Computed values

## CdZn3STe3 in Pm, -1% isotropic strain within the (001) plane
HSE06@PBE results
computed energy gap: 1.50 eV

## Sn3CGe2 in I-4m2, +4.5% strain applied along the [110] axis
GGA-PBEsol results
cell length a: 4.113 angstrom
lattice constant c: 17.16 angstrom
volumetric mass density: 5.883 g/cc
average nearest-neighbor distance: 2.466 angstrom
shortest Ge–neighbor distance in the first coordination shell: 2.597 angstrom
longest Ge–neighbour distance in the first coordination sphere: 2.605 angstrom

## Mn2InB2 in Cmmm
SevenNet-l3i5 (machine-learned potential) results
ΔE_f: -0.21 eV per atom

## ordered Ge0.5Si2.5N4 in I-4
GFN1-xTB (tight binding) results
volume: 10.6 Å³/atom

## GeSi2O6 in C2, with the lattice vectors of TiSi2O6
GGA-PBEsol results
total (electronic + ionic) dielectric constant: 5.0

## Nb2TiVO8 in C2/m
GGA-PBEsol results
density of states within about 0.4 eV of the Fermi energy: 0.462 states/eV per atom
spin polarization near E_F: 53.08 %
largest atomic spin magnetic moment: 1.596 Bohr magnetons

## alpha-PbO
LDA results
remark: without LO-TO splitting
maximum zone-center phonon frequency (no LO-TO splitting): 420 cm⁻¹

## ordered Sc0.5Ga0.5N in R-3m, with the lattice vectors of ScInN2
GGA-PBE results
average nearest-neighbor distance: 2.299 angstrom
average of the 6 shortest interatomic distances from the Ga site: 2.291 angstrom

## MnMo2CoGe2 in P3m1
GGA-PBEsol results
computed energy gap: 0.00 eV

## Sr2FeNbO6 in P4/mmm
PET-OMat-S (machine-learned potential) results
volume: 13.2 Å³/atom

## GaB12C2 in R-3m, -1.2% uniaxial strain along [0001]
PBE+D3 results
remark: doubtful: the average over energy may be far from the value at the Fermi level itself, and can even change the other way
density of states within about 0.4 eV of the Fermi energy: 0.125 states/eV per atom

## PdNi3Ge4 in Pm, +3% strain applied along the [010] axis
GGA-PBEsol results
density of states within about 0.2 eV of the Fermi energy: 0.335 states/eV per atom

## Mg3Zn3S4Se2 in Cm
SevenNet-l3i5 (machine-learned potential) results
volume: 19.8 Å³/atom

## skutterudite IrSb3
GGA-PBEsol results
computed smallest direct gap: 0.171 eV

## HgZn3S2Se2 in Cm, +1.5% strain applied along the [100] axis
MACE-MPA-0 (machine-learned potential) results
volume: 23.7 Å³/atom

## ordered Zn0.5Hg0.5I2 in P-4m2, -2.4% isotropic strain within the (001) plane
PBE+D3(BJ) results
remark: without LO-TO splitting
maximum zone-center phonon frequency (no LO-TO splitting): 207 cm⁻¹